Computed values

[HSE06 on r2SCAN geometries] low-density amorphous structure of InGaZnO4 at 5.53 grams per cubic centimetre, In atom (bonded to 5 O at 2.03 to 2.26 Å), quenched structure 7, no defects (remark: such values missed their lab check, which had only other elements; a learned potential made the glass): ¹¹⁵In NQCC (C_Q) = -378 MHz